Computed values

At the RPBE//rev-vdW-DF2 level, the dissociation of adsorbed HCN into adsorbed CH and N on C-precovered Ir(111) (3.9 C atoms per nm²) (A = 1.03 nm²) (remark: the barrier may be too high, as the path starts above the reactants' lowest state; the layer rearranges into a higher form than its reference, and a lower one may exist; the search may have missed a lower arrangement of the layer) shows an intrinsic activation energy of the surface step, from the adsorbed reactant of 1.68 eV, a reverse activation barrier from the separately adsorbed products of 1.73 eV, a transition-state energy referenced to the vapour-phase reactant of 1.24 eV and a TS energy shift, covered minus clean surface, gas-referenced of 1.00 eV.
According to HSE06 on r2SCAN geometries, a Zn atom (bonded to 5 O; 3.20 Å from the defect) at an O vacancy holding one H (charge -1; as H on metal; the missing O was bonded to 1 In, 2 Ga and 1 Zn; nearest metals Ga at 1.6 Å, In at 1.8 Å, Ga at 2.1 Å, Zn at 2.6 Å and Zn at 3.6 Å) in amorphous indium gallium zinc oxide with an atomic ratio of In:Ga:Zn = 1:2:1 (remark: such values missed their lab check; a learned potential made the glass; metals trap two of the electrons, and in HSE06 such forms are almost never as stable as charge +1) has a C_Q (e²qQ/h) of ⁶⁷Zn of -21.6 MHz.
According to r2SCAN ΔSCF, a complex of a C atom occupying an Al lattice site and a C atom occupying an Al lattice site in alpha-alumina in R-3c (charge -2, atom: C with 1 C at 1.31 Å and 2 O at 1.32 to 1.42 Å, part of the defect) (remark: such values missed their lab check; less sure, as charge may have moved towards the hole) has a C 1s core-level shift with respect to C_Al in the +1 charge state of -5.66 eV and a final-state relaxation contribution to the C 1s BE shift (reference: C on the Al sublattice at charge +1) of -0.14 eV.
At the LAK + Boltzmann transport with a constant relaxation time level, Mg5Ga2 in Ibam (r2SCAN structure, axes c < a < b) (remark: the same calculation in r2SCAN missed its lab check on Hall coefficients for a constant mean free path; the mean Hall coefficient's sign depends on the scattering that is assumed) shows a low-field ordinary Hall constant at 295 K for a field applied along the a direction (positive if hole-like) of -0.786 ×10⁻¹⁰ m³/C, an ordinary Hall effect (OHE) coefficient in a weak b-axis magnetic field at 295 K (negative for electrons) of -1.99 ×10⁻¹⁰ m³/C, a normal Hall coefficient at 295 K in a weak magnetic field parallel to c (negative for n-type conduction) of 1.15 ×10⁻¹⁰ m³/C and a 295 K ordinary Hall coeff. (low field, avg. over directions, − for electrons, + for holes) of -0.543 ×10⁻¹⁰ m³/C.
At the ωB97M-V//ωB97X-D3(BJ) level, the gas-phase dissociation ZnMe(OH)⁺ → ZnMe + OH⁺ (remark: not checked against measurements) shows a ΔE_diss(0 K) of 7.20 eV.
At the r2SCAN+rVV10 level, a single Mo adatom on the Au(111) surface (remark: this method missed its lab check on barriers) shows an adatom migration barrier for hopping in the most favorable direction of 0.059 eV and an exchange diffusion barrier with a surface atom of 0.681 eV.
According to PBEsol on r2SCAN geometries, an Cu atom inserted into amorphous Ru37Ta37N26 (atom relaxed after insertion at the largest voids, unweighted mean over sites) (remark: the same calculation in r2SCAN missed its lab check; a learned potential made the glass; single hops understate the barrier to diffusion) has a smallest single-jump activation barrier of 1.10 eV and a formation energy of the saddle-point configuration of the lowest-barrier hop, with μ_Cu = E(bulk Cu) of 2.12 eV.
According to PBEsol, randomly distributed C vacancies in TiC (titanium carbide) in Fm-3m (C-site fraction 12%, overall site fraction 5.8/100) has a volumetric mass density of 4.89 g/cc and a volume dilatation referred to a perfect lattice of as many sites (uncertain by no less than 0.5 percentage points) of 0.1 %.
According to rev-vdW-DF2//r2SCAN+rVV10, the reaction RuCpEt(CO)2 → Ru(C5H5)(CO)2* + Et* (RuCpEt(CO)2 = dicarbonyl(cyclopentadienyl)(ethyl)ruthenium) on hydroxylated monoclinic ZrO2(-111), with 4.5 bridging OH per nm² (1.33 nm² cell) (remark: not checked against measurements) has a final-state energy with products adsorbed, relative to reactants at infinite separation of 0.52 eV.
At the optB88-vdW//r2SCAN+rVV10 level, the reaction RuO4 → RuO3* + O* at a full inhibitor layer of methanesulfonic acid (bound by MeSO3H → CH3SO3* + ½ H2; 5.7 per nm²), less one molecule per cell, on clean (0001) facet of Ru (supercell area of 1.57 nm²) (remark: not checked against measurements; its electronic state is in doubt; the inhibitors move aside, over an unknown barrier) shows a final-state energy with products adsorbed, relative to reactants at infinite separation of -2.97 eV.
According to r2SCAN, a Ga atom (with a share of the trapped electrons; neighbours O at 1.84, 1.87 and 2.29 Å; nearest metal Ga at 2.48 Å; 1.45 Å from the defect) at an O vacancy (charge 0; the missing O was bonded to 1 In and 2 Ga; nearest metals Ga at 1.4 Å, Ga at 1.7 Å, In at 2.3 Å, Ga at 3.5 Å and Zn at 3.6 Å) in amorphous indium gallium zinc oxide with an atomic ratio of In:Ga:Zn = 2:3:1 (remark: such values missed their lab check; a learned potential made the glass) has a ⁷¹Ga quadrupolar coupling constant C_Q of 40.1 MHz and a quadrupolar asymmetry parameter η_Q of 0.41.
According to CCSD(T)//ωB97X-D3(BJ), the gas-phase dissociative electron attachment e⁻ + AsH2(iPr) → AsH2⁻ + iPr (remark: not checked against measurements) has a thermochemical onset at 0 K of 1.24 eV.
At the r2SCAN+rVV10 level, a surface Al atom (bonded to 6 Ru and 4 Al, and to Ru of the adsorbate; level with the adsorbate-free surface's top heavy atom; one of 2 alike) beside reacted (benzene)(1,3-cyclohexadiene)ruthenium (split into C12H13Ru (on Al and Ru) and H (on Ru)) on bare RuAl(110) (coverage 1.00 per nm²) (remark: other products may be lower) shows a shortest Al-Ru bond distance of 2.53 angstrom, a length of the longest aluminum–ruthenium bond of 2.68 angstrom, a minimum bond distance r_min(Al–Al) of 2.90 angstrom, a largest bonded Al–Al distance of 2.97 angstrom and a d(Al–Ru_ads) of 2.56 angstrom.
According to r2SCAN+rVV10, the etch step SF6(g) → F (on 2 Cu) + F (on 3 Cu) + SF4 (on 1 Cu), where the SF4 is held only through its F, with no bond from its S to the surface (SF6 breaking its S-F bond) on bare Cu(111) (0.88 nm² cell) (remark: not checked against measurements; a structure isn't fully relaxed) has an E_a from the adsorbed state of 0.50 eV, a transition state energy with respect to the separated reactants of 0.23 eV, a reverse reaction barrier of 2.33 eV and an overall activation energy, taken as the largest climb from any state to a later one of 0.50 eV.
At the ωB97M-V/SMD//B3LYP-D4 with 12 explicit outer waters and a learned potential's vibrations level, the aqueous conversion of [Y(HO2)(H2O)6]²⁺ (dodecahedral, singlet, ligand bound by 1 O and 1 OH, protonated at coordinated O) to [Y(HO2)(H2O)8]²⁺ (capped square antiprismatic, singlet, ligand bound by 1 O, protonated at O) (balanced by liquid water; ligand, in any protonation state: peroxide) (remark: not checked against measurements; unsure by about 10 kJ/mol) shows a standard ΔG at 25 °C of 24.0 kJ mol⁻¹.
At the rev-vdW-DF2//r2SCAN+rVV10 level, the reaction O-H* + SiH3(NMe2) → O-SiH3* + HNMe2 (first ligand exchange) on amorphous SiO2 with 4.1 OH per nm² (1.45 nm² cell) (remark: r2SCAN+rVV10 missed its lab check on barriers; a lower path may exist; one patch of a glass that a learned potential made) shows an E_a from the adsorbed state of 0.15 eV, an E_TS relative to separated reactants of -0.68 eV, an activation energy of the reverse reaction starting from the adsorbed products of 0.46 eV and an overall energy barrier including desorption (largest rise from any state to a later one) of 0.60 eV.
According to HSE06 + one-dimensional multiphonon theory, Al on Hf's site next to interstitial H in monoclinic HfO2 in P21/c (net spin 1 μB at charge -1 and 0 μB at charge -2, in a metastable form at charge -1) (remark: one charge is never the lowest (negative U); it has rearranged away from the named sites; one vibration describes it poorly; depends on where the coupling is taken; such values missed their lab check badly, and real capture can be far faster) has an electron capture cross-section σ_n at 300 K via direct multiphonon emission, defect charge q = -1 before capture of 4.4e-21 cm², an electron capture cross-section σ_n at 150 K via direct multiphonon emission, defect charge q = -1 before capture of 2.9e-22 cm², an electron capture cross-section σ_n at 450 K via direct multiphonon emission, defect charge q = -1 before capture of 2.3e-20 cm², a C_n (300 K, direct multiphonon capture, defect charge q = -1 before capture) of 4.1e-14 cm³/s and an E_σ for electron capture near 300 K, initial charge state q = -1 of 0.11 eV.
According to r2SCAN+rVV10, Si-doped monoclinic ZrO2 (P21/c) with 3.12% of cation sites doped and uncompensated O vacancies on 3.12% of O sites (fully relaxed, single Zr31SiO62 SQS) (remark: not checked against measurements) has a Hill average of the bulk modulus, K_H of 159 GPa and a VRH shear modulus of 84 GPa.
According to rev-vdW-DF2, the reaction Ti(N(CH3)2)2Cl2* → Ti(CH3NCH2)(N(CH3)2)Cl2* + H* on Si-terminated C54-TiSi2(111) (remark: this method puts whole depositions too far uphill) has a reaction energy with each species adsorbed separately of 0.46 eV.
According to PBEsol (partly with r2SCAN force constants) + T-matrix and Boltzmann transport, As on Si's site in 4H-SiC in P63mc (4H polytype, quasi-cubic (k) Si site, charge +1, no free-carrier scattering, 1e20 defects/cm³) (remark: the same calculation in r2SCAN missed its lab check on dopants that give free carriers) has an average defect scattering rate of 2 THz phonons from mass contrast alone of 0.26 ns⁻¹, an average defect scattering rate of 3 THz phonons from mass contrast alone of 1.7 ns⁻¹, an average defect scattering rate of 4 THz phonons from mass contrast alone of 8.1 ns⁻¹, an average defect scattering rate of 6 THz phonons from mass contrast alone of 160 ns⁻¹, an average defect scattering rate of 8 THz phonons from mass contrast alone of 88 ns⁻¹ and an average defect scattering rate of 12 THz phonons from mass contrast alone of 52 ns⁻¹.
According to r2SCAN+rVV10, the reaction MoCl5 → MoCl5* (between the inhibitors) at a full inhibitor layer of butylamine (bound by BuNH2 → C4H10N* + ½ H2; 5.9 per nm²), less one molecule per cell, on clean (110) facet of Mo (supercell area of 1.54 nm²) (remark: not checked against measurements; the top may be a constrained point on the way into the layer) has an E_TS relative to the separated reactants of -1.49 eV.
At the r2SCAN+rVV10 level, SiH3 on unpassivated, bare W(110) (molecularly adsorbed at 0.88 per nm²) (remark: partly dissociated, with a bond stretched by over 18%) shows a net Bader charge of the adsorbate of -0.57 e, a work function change upon adsorption of -0.16 eV and a size of the Hirshfeld-partitioned spin moment on the adsorbed species of 0.00 Bohr magnetons.
At the PBE0-D3(BJ)//ωB97X-D3(BJ) level, the gas-phase dissociative electron attachment e⁻ + 4-NCC6H4NH2 → C6H6N⁻ (SMILES Nc1cc[c]cc1) + CN (parent molecule: 4-aminobenzonitrile) (remark: not checked against measurements) shows a thermochemical onset at 0 K of 5.27 eV.
At the ωB97M(2)//PBE0-D3(BJ) level, the gas-phase reaction Nb(NtBu)(OMe)3 → Nb(NtBu)(OMe)2 + OMe (remark: not checked against measurements) shows a reaction enthalpy for bond cleavage at 298 K of 443.5 kJ mol⁻¹.
According to HSE06, a complex of a Ge atom occupying a Ga lattice site and a vacancy on the Ga sublattice in GaN (gallium nitride) (0 charge state, S = 1, near-C1 symmetry) has a combined contribution of all gallium atoms to the net spin magnetisation of -0.03 electrons, a combined contribution of all germanium atoms to the net spin magnetisation of 0.00 electrons and a combined contribution of all nitrogen atoms to the net spin magnetisation of 2.03 electrons.
At the r2SCAN with semicore states level, a Ga atom (bonded to 4 O at 1.82 to 1.89 Å) (the lower in coupling of 2 such) in amorphous Ga2O3 (defect-free, quenched sample 3) (remark: such values missed their lab check; a learned potential made the glass) shows a ⁷¹Ga quadrupolar coupling constant C_Q of -19.3 MHz.
At the LDA level, wurtzite GaN co-doped with Li (2.08% of cation sites) and Ti (4.17% of cation sites) (fully relaxed, single Ga45Ti2LiN48 SQS) (remark: not checked against measurements) shows a kt² of 1.9 %.
At the PBEsol on HSE06 geometries level, the Sb–vacancy pair in Si (silicon) (charge 0, spin 1/2, about Cs symmetry, nucleus: Si with 4 Si at 2.36 Å, 5.92 Å from the atom with the most spin) (remark: the ground state is unsure; the isotropic part lacks core polarization) shows an isotropic HFCC of ²⁹Si of -13.3 MHz and a silicon-29 dipolar hyperfine coupling constant (A∥ − A_iso)/2 of -1.91 MHz.
According to r2SCAN+rVV10 on r2SCAN geometries, an Al atom inserted into amorphous Al2SiO5 (q = 0, cell-to-cell mean) (remark: not checked against measurements; a learned potential made the glass; a lower path may be missing) has a diffusion barrier for 10 Å of travel starting at the global-minimum site of 3.08 eV.
According to rev-vdW-DF2, the reaction Ni(dmap)* → Ni(CH3N(CH2)CH2CH(CH3)O)* + H* on Ni-terminated δ-Ni2Si(100) (axes b < a < c) (dmap: 1-dimethylamino-2-propoxide) (remark: this method missed its lab check; the barrier may be too low, as DFT didn't follow the whole path) has an intrinsic activation energy of the surface step, from the adsorbed reactant of 1.14 eV.
At the r2SCAN level, WSi2 (tungsten disilicide) in I4/mmm (C11b structure, (110)[1-11] shear superimposed on a constant hydrostatic tensile stress of 2 GPa, other stress components relaxed, stress and strain relative to the hydrostatic state) shows a strain perpendicular to the slip plane at a shear strain of 21% of 3.1 %, a strain perpendicular to the slip plane at a shear strain of 24.5% of 4.1 % and a strain perpendicular to the slip plane at a shear strain of 28% of 5.1 %.
At the transition-state theory on optB88-vdW//r2SCAN+rVV10 level, bis(ethylcyclopentadienyl)ruthenium adsorbed on a full inhibitor layer of aniline (bound by aniline + OH* → C6H6N* + H2O; 4.2 per nm²) on Cu2O(100) model of the Cu native oxide, with 5.6 bridging OH sites per nm² (at a gas pressure of 10 Pa, in a 1.43 nm² simulation cell) (remark: not checked against measurements; with estimated vibrations) shows a log10 θ_eq of the intact molecule at 250 °C, neglecting reactions of -6.4.